At the ωB97X-D3(BJ) level, the product complex of the gas-phase ligand exchange Ru(acac)3 + BH3 → RuH(acac)2 + BH2OC(CH3)(CHC(CH3)(O)) (doublet; acac: acetylacetonate) shows a B–O distance (bond formed in the reaction) of 1.53 Å and a MBO of the B–O bond that forms in the reaction of 1.57.

According to optB88-vdW on rev-vdW-DF2 geometries, an ordered monolayer of the amine C18H39N (R-NH2 → RNH2*, R = octadecyl) on bare W₂N(001) crystallizing in the tetragonal β-Mo₂N type (remark: not checked against measurements; the uncoated surface has a lower, rebuilt form; a small difference, which magnifies errors) has a grafting energy per additional molecule between grafting densities of 3.64 and 5.46 nm⁻² (negative = favourable) of -3.0 eV.

According to r2SCAN+rVV10 on rev-vdW-DF2 geometries, an ordered monolayer of the alkyne C10H18 (C-H* + R-C≡CH → C-CH=CHR*, R = octyl) on fully H-terminated diamond (111), i.e. one H atop each top-layer C (3.65 × 10¹⁴ molecules/cm², 1 per cell) (remark: not checked against measurements) has an energy change per molecule on reaction of the gas with the uncoated surface (negative if energy is released) of -1.89 eV.

At the PBE0-D3(BJ)//ωB97X-D3(BJ) level, the gas-phase protolysis TiI4 + CH3C(O)OH → Ti(CH3C(O)O)I3 + HI (remark: the same calculation in ωB97M-V missed its lab check on activation energies) shows an enthalpy of activation at 298 K (singlet pathway, from separated reactants) of 13.6 kJ/mol.

According to LAK on r2SCAN geometries, an O atom (bonded to 2 In and 1 Ga; 2.74 Å from the defect) at an O vacancy holding one H (charge -1; as H on metal; the missing O was bonded to 2 In and 2 Ga; nearest metals Ga at 1.7 Å, Ga at 1.9 Å, In at 2.9 Å, In at 3.4 Å and In at 3.4 Å) in a-InGaZnO (In:Ga:Zn = 3:2:1) (remark: such values missed their lab check; a learned potential made the glass; it may ionize in a larger cell; metals trap two of the electrons, and in HSE06 such forms are almost never as stable as charge +1; includes a lasting rearrangement of the glass) has a ¹⁷O NMR quadrupolar coupling parameter C_Q of 5.30 MHz.

According to r2SCAN+rVV10, polar orthorhombic (Pca21) Hf₀.₅Zr₀.₅O₂ with La on 12.5% of the cation sites and Mo on 6.25% of the cation sites (fully relaxed, one Hf₁₃Zr₁₃La₄Mo₂O₆₄ SQS, uniform switching through the tetragonal P4_2/nmc structure) has a mean displacement of the anion sublattice relative to the cation sublattice of 0.452 Å and a mean effective charge of an anion over its switching displacement of -1.95 e.

At the ωB97X-D3(BJ) level, the gas-phase adduct of Mo(NH₂)₃Cl with NH₃ preceding protonolysis to Mo(NH₂)₄ and HCl (triplet multiplicity) shows a S − ΣS(free reactants) at 298 K, 1 bar of -136.2 J/(mol K), a Hirshfeld partial charge summed over the first reactant's atoms of -0.23 e and a net spin population on the first reactant fragment of 1.96.

According to DD-PBE0 on HSE06 geometries, C on O's site next to Zn on Ga's site in beta-Ga2O3 (C2/m) (charge 0, spin 1/2, on the Ga site with 4 O at a mean 1.84 Å and the O site with 3 Ga at a mean 1.87 Å, about C1 symmetry, nucleus: Ga with 4 O at 1.81 to 2.00 Å, 2.85 Å from the atom with the most spin) has a ⁶⁹Ga quadrupole coupling constant of 45.8 MHz and a spin density integrated over the atom's Voronoi cell of 0.003 electrons.